Calculated properties

Crystal & Symmetry & Case & Functional & Remark & Gallium-69 contact hyperfine constant [MHz] & ⁶⁹Ga anisotropic hyperfine parameter b (A∥ = a + 2b) [MHz] \\
\hline
wurtzite gallium(III) nitride & P6$_3$mc & substitutional Sn impurity at the Ga site neighboring a N vacancy, charge +1, spin 1/2, about C1 symmetry, nucleus: Ga with 3 N at 1.92 to 1.94 Å, 3.4 Å from the atom with the most spin & r2SCAN on HSE06 geometries & the isotropic part lacks core polarization; in a test radical the isotropic part was over 25% off the all-electron value & 464 & 30.7 \\